formula & symmetry & system & functional & remark & energy of formation [eV] \\
\hline
triclinic CaAsP2 & #2 & neutral phosphorus vacancy (V_P) (3-fold site), relative to the pure elements, supercell of 32 atoms & r2SCAN-L & doubtful: it includes the strain energy of another functional's geometry & 1.80 \\
monoclinic CdZn3S3Te & #8 & neutral cadmium interstitial (Cd_i), relative to the pure elements, supercell of 32 atoms & DFT (r2SCAN) & - & 2.66 \\
Hf4NbCN4 & Cm & neutral O interstitial, 30-atom cell, from the pure elements & MS-PBEl & doubtful: it includes the strain energy of another functional's geometry & -0.32 \\
monoclinic Sc2C3N6 & #12 & neutral oxygen interstitial (O_i), relative to the pure elements, supercell of 33 atoms & DFT (PBEsol) & - & 0.39 \\
Ir2Al3 & P-3m1 & neutral Kr interstitial, 45-atom cell, Al-rich & DFT (LDA) & doubtful: it includes the strain energy of another functional's geometry & 3.39 \\
hexagonal V2RhC & #194 & neutral vanadium vacancy (Vac_V), relative to the pure elements, supercell of 32 atoms & DFT (PBEsol) & - & 4.06 \\
trigonal Ga6SbAs5 & #157 & neutral gallium interstitial (Ga_i), relative to the pure elements, supercell of 36 atoms & DFT (LDA) & doubtful: it includes the strain energy of another functional's geometry & 1.61 \\
monoclinic Al2AsSb & #8 & neutral aluminum vacancy (V_Al) (next to 1 Al, 2 As and 4 Sb), relative to the pure elements, supercell of 32 atoms & rev-vdW-DF2 & doubtful: it includes the strain energy of another functional's geometry & 0.62 \\
monoclinic La2Pt8P & #8 & neutral platinum vacancy (V_Pt) (site 1 of 5), relative to the pure elements, supercell of 33 atoms & DFT (r2SCAN) & - & 1.44 \\
orthorhombic BeB2C2 & #59 & neutral lithium interstitial (Li_i), relative to the pure elements, supercell of 40 atoms & MS0 & doubtful: it includes the strain energy of another functional's geometry & 0.28 \\
cubic CaSiF6 & #225 & neutral silicon vacancy (V_Si), relative to the pure elements, supercell of 32 atoms & DFT (PBEsol) & - & 21.19 \\
trigonal Ni6AuAg3In2 & #156 & neutral antisite gold on the indium sublattice (Au_In) (13-fold site), relative to the pure elements, supercell of 36 atoms & BEEF-vdW & doubtful: it includes the strain energy of another functional's geometry & 0.23 \\
rhombohedral In2GaP3 & #146 & neutral antisite phosphorus on the gallium sublattice (P_Ga) (site 2 of 2), relative to the pure elements, supercell of 24 atoms & hybrid DFT (HSE06) & doubtful: it includes the strain energy of another functional's geometry & 3.14 \\
rhombohedral Hf2Cr3Mn & #166 & neutral chromium vacancy (V_Cr), relative to the pure elements, supercell of 24 atoms & MACE-MPA-0 (machine-learned potential) & - & 2.71 \\
Hf4Ru5Zn & P4/mmm & neutral Ru vacancy (14-fold site), 40-atom cell, from the pure elements & PET-OMat-S (machine-learned potential) & - & 2.48 \\
tetragonal RhPdNi2Ge2 & #99 & neutral rhodium vacancy (V_Rh), relative to the pure elements, supercell of 24 atoms & hybrid DFT (HSE06) & doubtful: it includes the strain energy of another functional's geometry & 1.54 \\
trigonal Ba3Sc2NbO9 & #164 & neutral barium vacancy (V_Ba) (site 1 of 2), relative to the pure elements, supercell of 30 atoms & DFT (PBEsol) & - & 9.27 \\
RuCo3Ge3Si & R3 & neutral Si-on-Ru antisite, 32-atom cell, from the pure elements & BEEF-vdW & doubtful: it includes the strain energy of another functional's geometry & 2.54 \\
In3GaSb4 & C2 & neutral Sb vacancy (site 2 of 2), 24-atom cell, from the pure elements & DFT (PBEsol) & - & 0.82 \\
tetragonal Al7As5Sb2 & #119 & neutral antimony vacancy (V_Sb), relative to the pure elements, supercell of 28 atoms & rev-vdW-DF2 & doubtful: it includes the strain energy of another functional's geometry & 2.93 \\
monoclinic PbMn2I6 & #12 & neutral antisite lead on the iodine sublattice (Pb_I) (next to 1 Mn and 2 Pb), relative to the pure elements, supercell of 36 atoms & DFT (LDA) & doubtful: it includes the strain energy of another functional's geometry & 3.33 \\
monoclinic Pb4SnS4Se & #12 & neutral lead vacancy (V_Pb) (next to 6 S), relative to the pure elements, supercell of 30 atoms & TPSS & doubtful: it includes the strain energy of another functional's geometry & 1.84 \\
hexagonal Cr2RhN & #187 & neutral rhodium vacancy (V_Rh), relative to the pure elements, supercell of 36 atoms & r2SCAN+rVV10 & - & 3.36 \\
tetragonal BaCuGa3 & #107 & neutral oxygen interstitial (O_i), relative to the pure elements, supercell of 25 atoms & DFT (LDA) & doubtful: it includes the strain energy of another functional's geometry & -3.10 \\
InCoTiSe3 & P21/m & neutral In interstitial, 36-atom cell, from the pure elements & DFT (PBEsol) & - & 0.52 \\
tetragonal BaBr2F8 & #82 & neutral fluorine vacancy (V_F) (site 1 of 4), relative to the pure elements, supercell of 44 atoms & hybrid DFT (HSE06) & doubtful: it includes the strain energy of another functional's geometry & 2.12 \\
orthorhombic Ca3Pt2Rh2Ge4 & #71 & neutral calcium vacancy (V_Ca) (12-fold site), relative to the pure elements, supercell of 33 atoms & DFT (r2SCAN) & - & 3.57 \\
hexagonal ScNi6P4 & #187 & neutral hydrogen interstitial (H_i), relative to the pure elements, supercell of 33 atoms & DFT (PBEsol) & - & 1.08 \\
Mg3Cd2ZnS6 & P3m1 & neutral H interstitial, 48-atom cell, from the pure elements & PET-OMat-S (machine-learned potential) & - & 1.50 \\
tetragonal Ba2CuGa7 & #99 & neutral barium vacancy (V_Ba) (next to 4 Cu and 12 Ga), relative to the pure elements, supercell of 30 atoms & PET-OMAD-S (machine-learned potential) & - & 3.11 \\
V3Ta2NbC6 & P4mm & neutral Ta vacancy (site 2 of 2), 48-atom cell, from the pure elements & optPBE-vdW & doubtful: it includes the strain energy of another functional's geometry & 4.77 \\
Cr8Ru & I4/mmm & neutral Cr vacancy (14-fold site), 27-atom cell, Ru-rich & MACE-MPA-0 (machine-learned potential) & - & 2.28 \\